First-principles data

[optPBE-vdW] BiCl3 in Pmmn: optical absorption threshold at 10 per micron = 3.559 eV, spectral reflectance at 589 nm = 17.72 %, index of refraction at 589 nm = 2.454, k (589 nm) = 0.000, index of refraction at 193 nm = 1.028, k (193 nm) = 1.575
[HSE06] AuP3O8 in C2/m: optical absorption threshold at 10 per micron = 6.953 eV, spectral reflectance at 589 nm = 5.312 %, index of refraction at 589 nm = 1.599, k (589 nm) = 0.000, index of refraction at 193 nm = 1.787, k (193 nm) = 0.081
[B1WC] Ga2AlN2P in Imm2, -0.5% equibiaxial strain in (010): optical absorption threshold at 10 per micron = 3.909 eV, spectral reflectance at 589 nm = 20.36 %, index of refraction at 589 nm = 2.644, k (589 nm) = 0.020, index of refraction at 193 nm = 2.981, k (193 nm) = 1.897
[r2SCAN] YScCO in P63mc: optical absorption threshold at 10 per micron = 2.007 eV, spectral reflectance at 589 nm = 30.04 %, index of refraction at 589 nm = 3.332, k (589 nm) = 0.532, index of refraction at 193 nm = 2.132, k (193 nm) = 1.206
[CAM-B3LYP] Pb3SnSe3Te in Amm2 (remark: doubtful: the step to a band edge, which was taken from another method's bands, may not hold here): optical absorption threshold at 10 per micron = 3.298 eV, spectral reflectance at 589 nm = 33.38 %, index of refraction at 589 nm = 3.736, k (589 nm) = 0.000, index of refraction at 193 nm = 1.268, k (193 nm) = 3.465
[DD-RSH-CAM] InNbF8 in Amm2: optical absorption threshold at 10 per micron = 10.43 eV, spectral reflectance at 589 nm = 3.847 %, index of refraction at 589 nm = 1.488, k (589 nm) = 0.000, index of refraction at 193 nm = 1.562, k (193 nm) = 0.000
[HSE06] Mg2PbO4 in C2/m: optical absorption threshold at 10 per micron = 3.636 eV, spectral reflectance at 589 nm = 11.72 %, index of refraction at 589 nm = 2.041, k (589 nm) = 0.000, index of refraction at 193 nm = 1.868, k (193 nm) = 0.561
[HSE06] LaLu2TaO7 in Cmcm, -0.75% equibiaxial strain in (001): optical absorption threshold at 10 per micron = 5.941 eV, spectral reflectance at 589 nm = 11.82 %, index of refraction at 589 nm = 2.048, k (589 nm) = 0.000, index of refraction at 193 nm = 2.785, k (193 nm) = 0.513
[HSE06] Ag2HgSiS2Te2 in Aem2: optical absorption threshold at 10 per micron = 2.473 eV, spectral reflectance at 589 nm = 27.33 %, index of refraction at 589 nm = 3.185, k (589 nm) = 0.132, index of refraction at 193 nm = 2.135, k (193 nm) = 1.721
[PBEsol] NaClF6 in R-3: optical absorption threshold at 10 per micron = 2.966 eV, spectral reflectance at 589 nm = 14.32 %, index of refraction at 589 nm = 2.218, k (589 nm) = 0.000
[r2SCAN+D3(BJ)] SbN9 in R-3, at 0.5 GPa: optical absorption threshold at 10 per micron = 3.775 eV, spectral reflectance at 589 nm = 16.58 %, index of refraction at 589 nm = 2.374, k (589 nm) = 0.000, index of refraction at 193 nm = 1.647, k (193 nm) = 2.061
[LC-ωPBE] LaLuTa2N4O2 in Fmm2: optical absorption threshold at 10 per micron = 7.068 eV, spectral reflectance at 589 nm = 15.64 %, index of refraction at 589 nm = 2.309, k (589 nm) = 0.000, index of refraction at 193 nm = 2.829, k (193 nm) = 0.000
[PBEsol] Li2AgF3 in P-3m1, P = 3 GPa: optical absorption threshold at 10 per micron = 3.737 eV, spectral reflectance at 589 nm = 9.725 %, index of refraction at 589 nm = 1.906, k (589 nm) = 0.000, index of refraction at 193 nm = 1.300, k (193 nm) = 0.637
[PBEsol] RbAgSiCl6 in P312, at 2 GPa: optical absorption threshold at 10 per micron = 4.956 eV, spectral reflectance at 589 nm = 9.897 %, index of refraction at 589 nm = 1.918, k (589 nm) = 0.000, index of refraction at 193 nm = 2.241, k (193 nm) = 0.242
[r2SCAN+D3(BJ)] Zr2SOH2Br2 in Pm, strained +2.4% in shear between [100] and [010]: optical absorption threshold at 10 per micron = 2.999 eV, spectral reflectance at 589 nm = 21.57 %, index of refraction at 589 nm = 2.735, k (589 nm) = 0.000, index of refraction at 193 nm = 2.142, k (193 nm) = 1.751
[HSE06] SnGe3Se3Te in Amm2, -1% biaxial strain in the (100) plane: optical absorption threshold at 10 per micron = 1.153 eV, spectral reflectance at 589 nm = 61.88 %, index of refraction at 589 nm = 5.470, k (589 nm) = 3.942, index of refraction at 193 nm = 1.219, k (193 nm) = 1.826
[HSE06] GaAlSTeSe in P1, -1.5% equibiaxial strain in (100): optical absorption threshold at 10 per micron = 3.374 eV, spectral reflectance at 589 nm = 21.11 %, index of refraction at 589 nm = 2.700, k (589 nm) = 0.000, index of refraction at 193 nm = 2.492, k (193 nm) = 2.260
[MS-PBEl] BaPbCu2Se2F2 in P4mm: optical absorption threshold at 10 per micron = 1.662 eV, spectral reflectance at 589 nm = 25.55 %, index of refraction at 589 nm = 2.880, k (589 nm) = 0.648, index of refraction at 193 nm = 2.161, k (193 nm) = 1.876
[PBEsol] ilmenite-type ZnSnO3: optical absorption threshold at 10 per micron = 3.265 eV, spectral reflectance at 589 nm = 16.52 %, index of refraction at 589 nm = 2.365, k (589 nm) = 0.094, index of refraction at 193 nm = 2.283, k (193 nm) = 0.645
[LC-ωPBE] Ca2CdPBi in Cmc21: optical absorption threshold at 10 per micron = 5.914 eV, spectral reflectance at 589 nm = 18.90 %, index of refraction at 589 nm = 2.538, k (589 nm) = 0.000, index of refraction at 193 nm = 3.973, k (193 nm) = 0.472
[r2SCAN] MgCd2Zn2O5 in I-4m2, +1.6% biaxial strain in the (001) plane: optical absorption threshold at 10 per micron = 2.611 eV, spectral reflectance at 589 nm = 12.94 %, index of refraction at 589 nm = 2.039, k (589 nm) = 0.364, index of refraction at 193 nm = 1.917, k (193 nm) = 0.556
[PBEsol] NaLi2MoO4 in I-42m: optical absorption threshold at 10 per micron = 4.372 eV, spectral reflectance at 589 nm = 10.82 %, index of refraction at 589 nm = 1.956, k (589 nm) = 0.185, index of refraction at 193 nm = 2.426, k (193 nm) = 1.049
[GW (G0W0@r2SCAN)] chalcopyrite MgSiAs2, strained +2.25% in shear between [100] and [001]: optical absorption threshold at 10 per micron = 2.943 eV, spectral reflectance at 589 nm = 28.25 %, index of refraction at 589 nm = 3.269, k (589 nm) = 0.001, index of refraction at 193 nm = 1.776, k (193 nm) = 2.445
[OFR2] In2TaNbO8 in P2: optical absorption threshold at 10 per micron = 3.931 eV, spectral reflectance at 589 nm = 16.95 %, index of refraction at 589 nm = 2.400, k (589 nm) = 0.000, index of refraction at 193 nm = 1.882, k (193 nm) = 1.384